With ωB97M-V/C-PCM//B3LYP-D4 with no outer waters and a literature proton hydration energy, we obtain for the aqueous half-reaction [Sn(H2O)6]⁴⁺ + 2 e⁻ ⇌ [Sn(H2O)5]²⁺ + H2O (remark: the same calculation in ωB97M-V/SMD missed its lab check) a standard reduction potential vs SHE of 2.19 V. Calculations on the 2H⁺/2e⁻ reduction of [SnCl2(OH)3(H2O)]⁻ to [SnCl2(OH)]⁻ and 3 H2O in water with r2SCAN-D4/SMD//B3LYP-D4 with no outer waters (remark: the same calculation in ωB97M-V/SMD missed its lab check; the method's mean absolute error on like measurements is 0.26 V) yield a standard reduction potential vs SHE of 0.29 V. With r2SCAN-D4/SMD//B3LYP-D4 with no outer waters, we obtain for the aqueous half-reaction [Ti(OH)4(H2O)2] + H⁺ + e⁻ ⇌ [Ti(OH)3(H2O)3] (remark: the same calculation in ωB97M-V/SMD missed its lab check; the method's mean absolute error on like measurements is 0.26 V) a standard reduction potential vs SHE of -1.01 V. With r2SCAN-D4/SMD//B3LYP-D4 with 12 explicit outer waters, we obtain for the aqueous half-reaction [CeF(H2O)7]³⁺ + e⁻ ⇌ [CeF(H2O)7]²⁺ (remark: the method's mean absolute error on like measurements is 0.30 V; a structure keeps a stray imaginary mode; Ce's f orbital was held fixed, which can move it by several kJ/mol) a standard reduction potential vs SHE of 0.98 V. Calculations on the aqueous half-reaction [Sn(HPO4)(OH)4(H2O)]²⁻ + 2 H⁺ + 2 e⁻ ⇌ [Sn(HPO4)(OH)2]²⁻ + 3 H2O (ligand, in any protonation state: phosphate) with PBE0-D3(BJ)/SMD//B3LYP-D4 with no outer waters (remark: the same calculation in ωB97M-V/SMD missed its lab check; the method's mean absolute error on like measurements is 0.38 V) yield a standard reduction potential vs SHE of 0.23 V. With r2SCAN-D4/SMD//B3LYP-D4 with no outer waters and a literature proton hydration energy, we obtain for the aqueous half-reaction [Ni(H2O)6]³⁺ + e⁻ ⇌ [Ni(H2O)6]²⁺ (remark: the same calculation in ωB97M-V/SMD missed its lab check; the method's mean absolute error on like measurements is 0.26 V) a standard reduction potential vs SHE of 3.06 V. With r2SCAN-D4/SMD//B3LYP-D4 with 12 explicit outer waters, we obtain for the aqueous half-reaction [Ti(OH)(H2O)5]³⁺ + e⁻ ⇌ [Ti(OH)(H2O)5]²⁺ (remark: the method's mean absolute error on like measurements is 0.30 V) a standard reduction potential vs SHE of -0.20 V. With ωB97M-V/C-PCM//B3LYP-D4 with no outer waters and a literature proton hydration energy, we obtain for the aqueous half-reaction [WO(OH)2(H2O)3]⁺ + e⁻ ⇌ [W(OH)4(H2O)2] (remark: the same calculation in ωB97M-V/SMD missed its lab check) a standard reduction potential vs SHE of -0.51 V. Calculations on the aqueous half-reaction [SeO2(OH)2] + 2 e⁻ ⇌ [SeO3]²⁻ + H2O with ωB97M-V/SMD//B3LYP-D4 with 12 explicit outer waters plus a DLPNO-CCSD(T) correction found without them (remark: the method's mean absolute error on like measurements is 0.09 V; a structure keeps a stray imaginary mode; a species often fell apart among outer waters) yield a standard reduction potential vs SHE of 0.79 V. With PBE0-D3(BJ)/SMD//B3LYP-D4 with 12 explicit outer waters, we obtain for the aqueous half-reaction [MoO(OH)3(H2O)] + H2O + e⁻ ⇌ [Mo(OH)5(H2O)]⁻ (remark: the method's mean absolute error on like measurements is 0.19 V) a standard reduction potential vs SHE of -0.78 V. With ωB97M-V/C-PCM//B3LYP-D4 with no outer waters and a literature proton hydration energy, we obtain for the aqueous half-reaction [Fe(C6H5N3)(H2O)5]³⁺ + e⁻ ⇌ [Fe(C6H5N3)(H2O)5]²⁺ (ligand, in any protonation state: benzotriazole) (remark: the same calculation in ωB97M-V/SMD missed its lab check) a standard reduction potential vs SHE of 2.41 V. Calculations on the aqueous half-reaction [CeO(H2O)6]²⁺ + e⁻ ⇌ [Ce(OH)2(H2O)5]⁺ with ωB97M-V/C-PCM//B3LYP-D4 with no outer waters and a literature proton hydration energy (remark: the same calculation in ωB97M-V/SMD missed its lab check) yield a standard reduction potential vs SHE of 1.09 V.